Computed values

r²SCAN gives Rh₂In₅ (space group C2/m) a width of the energy range where the principal components of Re ε differ in sign of 0.00 eV and an average interband ε₂ between 800 and 2500 nm of 39. r2SCAN+rVV10 predicts that BaScPt (space group P4/nmm) has a width of the energy range where the principal components of Re ε differ in sign of 0.00 eV and an average interband ε₂ between 800 and 2500 nm of 25. r²SCAN predicts that Zr3Ni2 (space group Immm) has a width of the energy range where the principal components of Re ε differ in sign of 0.00 eV and an average interband ε₂ between 800 and 2500 nm of 44. r²SCAN predicts that Zr₃Ti₄ (space group P6₃/m) has a width of the energy range where the principal components of Re ε differ in sign of 0.00 eV and an average interband ε₂ between 800 and 2500 nm of 54. r²SCAN gives LaNi₂Zn₉ (space group I4₁/amd) a width of the energy range where the principal components of Re ε differ in sign of 0.00 eV and an average interband ε₂ between 800 and 2500 nm of 48. r²SCAN gives Y₃BC₃ (space group P4/mmm) a width of the energy range where the principal components of Re ε differ in sign of 0.00 eV and an average interband ε₂ between 800 and 2500 nm of 8.1. r²SCAN predicts that ThGaAl (space group P6̄m2) has a width of the energy range where the principal components of Re ε differ in sign of 0.00 eV and an average interband ε₂ between 800 and 2500 nm of 40. r²SCAN gives SrMg₃Ag (space group P2₁/m) a width of the energy range where the principal components of Re ε differ in sign of 0.00 eV and an average interband ε₂ between 800 and 2500 nm of 43. r²SCAN gives Mg₃Zn₇Ga₂ (space group R3̄m) a width of the energy range where the principal components of Re ε differ in sign of 0.00 eV and an average interband ε₂ between 800 and 2500 nm of 89. r²SCAN gives Tm2Cu2In (space group P4/mbm) a width of the energy range where the principal components of Re ε differ in sign of 0.00 eV and an average interband ε₂ between 800 and 2500 nm of 31. r²SCAN predicts that RuPdGaAl (space group Pmmm) has a width of the energy range where the principal components of Re ε differ in sign of 0.00 eV and an average interband ε₂ between 800 and 2500 nm of 16. r²SCAN gives AgPd₆Se₈ (space group R3̄) a width of the energy range where the principal components of Re ε differ in sign of 0.00 eV and an average interband ε₂ between 800 and 2500 nm of 29. r²SCAN predicts that Mg₂Al₃Ge (space group R3̄m) has a width of the energy range where the principal components of Re ε differ in sign of 0.00 eV and an average interband ε₂ between 800 and 2500 nm of 71. r²SCAN gives Sr2Pd3Zn2 (space group C2/m) a width of the energy range where the principal components of Re ε differ in sign of 0.00 eV and an average interband ε₂ between 800 and 2500 nm of 27. r²SCAN gives Y2In3Ga3 (space group Pmmm) a width of the energy range where the principal components of Re ε differ in sign of 0.00 eV and an average interband ε₂ between 800 and 2500 nm of 36. r2SCAN+rVV10 predicts that CuNi2Te3 (space group P21/m) has a width of the energy range where the principal components of Re ε differ in sign of 0.00 eV and an average interband ε₂ between 800 and 2500 nm of 35. r²SCAN gives Ca₂NiZn₄Ga₃ (space group P4̄m2) a width of the energy range where the principal components of Re ε differ in sign of 0.00 eV and an average interband ε₂ between 800 and 2500 nm of 40. r²SCAN gives Sc₃Ni₇Si₄ (space group C2/m) a width of the energy range where the principal components of Re ε differ in sign of 0.00 eV and an average interband ε₂ between 800 and 2500 nm of 40. r²SCAN gives YMn₆Ga₂Sn₄ (space group P6/mmm) a width of the energy range where the principal components of Re ε differ in sign of 0.00 eV and an average interband ε₂ between 800 and 2500 nm of 46. r²SCAN predicts that SrRh₃Si₂ (space group Imma) has a width of the energy range where the principal components of Re ε differ in sign of 0.00 eV and an average interband ε₂ between 800 and 2500 nm of 21. r2SCAN+rVV10 predicts that Ba2VSe5 (space group Cm) has a width of the energy range where the principal components of Re ε differ in sign of 0.32 eV and an average interband ε₂ between 800 and 2500 nm of 4.2. r²SCAN predicts that CaMgPd₂Ge₂ (space group P3̄m1) has a width of the energy range where the principal components of Re ε differ in sign of 0.00 eV and an average interband ε₂ between 800 and 2500 nm of 24. r²SCAN predicts that Tl₈Bi (space group I4/mmm) has a width of the energy range where the principal components of Re ε differ in sign of 0.00 eV and an average interband ε₂ between 800 and 2500 nm of 53. r²SCAN gives RbCu₄P₂ (space group R3̄m) a width of the energy range where the principal components of Re ε differ in sign of 1.07 eV and an average interband ε₂ between 800 and 2500 nm of 3.6. r2SCAN+rVV10 gives Y₅BiSe₄ (space group C2/m) a width of the energy range where the principal components of Re ε differ in sign of 0.00 eV and an average interband ε₂ between 800 and 2500 nm of 15. r²SCAN predicts that Mg₄Pt₂Ga₃ (space group C2/m) has a width of the energy range where the principal components of Re ε differ in sign of 0.00 eV and an average interband ε₂ between 800 and 2500 nm of 44. r²SCAN predicts that ScZrSeS (space group R3m) has a width of the energy range where the principal components of Re ε differ in sign of 0.00 eV and an average interband ε₂ between 800 and 2500 nm of 27. r²SCAN predicts that Sc₄RuRh₂ (space group R3̄m) has a width of the energy range where the principal components of Re ε differ in sign of 0.00 eV and an average interband ε₂ between 800 and 2500 nm of 45. r²SCAN predicts that SrAu₂Zn₉ (space group I4₁/amd) has a width of the energy range where the principal components of Re ε differ in sign of 0.00 eV and an average interband ε₂ between 800 and 2500 nm of 53. r²SCAN predicts that SrPdGe (space group P2₁/c) has a width of the energy range where the principal components of Re ε differ in sign of 0.00 eV and an average interband ε₂ between 800 and 2500 nm of 28. r²SCAN gives TmZnAl (space group P6₃/mmc) a width of the energy range where the principal components of Re ε differ in sign of 0.00 eV and an average interband ε₂ between 800 and 2500 nm of 20. r²SCAN predicts that Ti₄SbN₂S (space group P6̄m2) has a width of the energy range where the principal components of Re ε differ in sign of 0.00 eV and an average interband ε₂ between 800 and 2500 nm of 41.